Crystal & Symmetry & Case & Theory & Distance from the Be atom to its nearest neighbour, Se (charge 0) [Å] & Displacement of the Be atom from the lattice site (charge 0) [Å] \\
\hline
ordered Mg0.25Zn0.75Se & P-43m & Be-on-Zn substitution (BeZn), an ordered alloy & HSE06 & 2.28 & 0.01 \\